DFT results

Crystal  Symmetry  Theory  Remark  Magnetic energy difference ΔE = E_other − EFM (lowest-energy other order) [meV per magnetic atom]
Rb2MnTiCl6  C2/m  r2SCAN+U+rVV10  the magnetic order is undecided  -92
MgPuO₂(OH)₄·2H₂O  P1  r2SCAN+rVV10  the magnetic order is undecided  0.0
Mn₂Rb₃As₂F₁₃  C2/m  r2SCAN+U  -  -19.7
VF3  Fd-3m  r2SCAN+U+rVV10  -  7.8